First-principles data

RPBE//rev-vdW-DF2 gives the bond scission of adsorbed SiHOH that gives OH* and SiH* on the Si-terminated (110) surface of Mo3Si (remark: not checked against measurements) a Δ_rE for separately adsorbed species of 0.28 eV.

RPBE//rev-vdW-DF2 gives *CH2NH → *CHNH + *H on the Ni/Si-terminated NiSi(111) facet (remark: not checked against measurements) a Δ_rE for separately adsorbed species of 0.25 eV.

rev-vdW-DF2 predicts that the Langmuir–Hinshelwood step cyclo[CCHCH(O)CHCHCH](a) + O(a) → cyclo[CCCH(O)CHCHCH](a) + OH(a) over Mo(110) (remark: not checked against measurements) has a Δ_rE for separately adsorbed species of 1.03 eV.

RPBE//rev-vdW-DF2 gives the TiH(NH2)F* fragmentation step giving TiHF* + NH2* on a TiN(100) slab with an N/Ti mixed termination (remark: this method puts whole depositions too far uphill) a Δ_rE for separately adsorbed species of 1.34 eV.

rev-vdW-DF2 gives cleavage of chlorine from surface-bound SiClI3, with SiI3 and Cl both staying adsorbed, on NiSi2(111) terminated by silicon (remark: not checked against measurements) a Δ_rE for separately adsorbed species of -1.23 eV.

r2SCAN+rVV10//rev-vdW-DF2 gives the dissociation of adsorbed CH3CH2I into adsorbed CH3CHI and H on Cu(111) (remark: not checked against measurements) a Δ_rE for separately adsorbed species of 0.49 eV.

rev-vdW-DF2//r2SCAN+rVV10 predicts that the reaction MoCp2H2 → MoC10H10* + H* + H* (in which further bonds part too; MoCp2H2 = bis(cyclopentadienyl)dihydridomolybdenum) on clean (110) surface of tungsten (cell footprint 1.13 nm²) (remark: not checked against measurements; other bonds change too; the path is probably at a poor site) has an adsorbed-product state energy with respect to the isolated reactants of -3.88 eV.

r2SCAN+rVV10//rev-vdW-DF2 gives the reaction C2* → 2 C* on Al-terminated γ-TiAl(110) (remark: not checked against measurements; the slab's lower magnetic state isn't used) a Δ_rE for separately adsorbed species of -0.57 eV.